Task: estimate the r²SCAN result for Al₈N₅P₃ (space group P3m1).
Answer: enthalpy of formation -0.97 eV atom⁻¹

Q: What does SCAN give for Ga₄Ti₂Zr (space group I4/mmm) (remark: doubtful: it includes the strain energy of another functional's geometry)?
A: The enthalpy of formation is -0.64 eV atom⁻¹.

Task: estimate the r²SCAN result for Ga₇NP₃Bi₃ (space group R3m).
Answer: enthalpy of formation -0.03 eV atom⁻¹

Task: estimate the optB88-vdW result for ordered Ga₁.₅Al₀.₅NP (space group Cmm2).
Answer: enthalpy of formation -0.50 eV atom⁻¹

Q: What does HSE give for AlAu₂Zr (space group Fm3̄m) (remark: doubtful: it includes the strain energy of another functional's geometry)?
A: The enthalpy of formation is -0.58 eV atom⁻¹.

Task: estimate the r²SCAN result for zinc pyrophosphate (Zn₂P₂O₇) (space group C2/c).
Answer: enthalpy of formation -2.18 eV atom⁻¹
Experiment gives it a formation enthalpy of -600 kcal/mol, or -2.365 eV/atom (single crystal, 298.15 K).

Q: What does LAK give for Ta2ZrN3 (space group P-62c)?
A: The enthalpy of formation is -1.41 eV atom⁻¹.

Q: What does PET-OMAD-S+D3(BJ) (machine-learned potential) give for Cs₂SiAsP (space group Ima2)?
A: The enthalpy of formation is -0.54 eV atom⁻¹.

Q: What does r2SCAN+D3(BJ) give for Ba₃GeS₅ (space group P4̄3m) (remark: doubtful: it includes the strain energy of another functional's geometry)?
A: The enthalpy of formation is -1.86 eV atom⁻¹.

Q: What does PET-OMat-S (machine-learned potential) give for ordered ZrTiGe₀.₅Si₀.₅ (space group P4mm)?
A: The enthalpy of formation is -0.76 eV atom⁻¹.

Q: What does GGA-PBEsol give for Nb₃Ta₄ (space group R3̄m)?
A: The enthalpy of formation is 0.00 eV atom⁻¹.

Q: What does r²SCAN give for Au₂MgSiTe₄ (space group I4̄2m)?
A: The enthalpy of formation is -0.26 eV atom⁻¹.

Task: estimate the r2SCAN+rVV10 result for VNiGa (space group I4mm).
Answer: enthalpy of formation -0.29 eV atom⁻¹

Task: estimate the r²SCAN result for OsSrNa₂O₆ (space group Fm3̄m).
Answer: enthalpy of formation -1.64 eV atom⁻¹

Task: estimate the r2SCAN+D3(BJ) result for lithium aluminate (LiAlO₂) (space group I4̄2d).
Answer: enthalpy of formation -2.97 eV atom⁻¹
When LiAlO2 (γ, P41212) is measured, the formation enthalpy is -1188.7 kJ/mol (298.15 K, solution calorimetry).

Q: What does MS1 give for t-zirconia?
A: The enthalpy of formation is -3.59 eV atom⁻¹.
In experiments on ZrO2 (phase not stated), the formation enthalpy is -260 kcal/mol.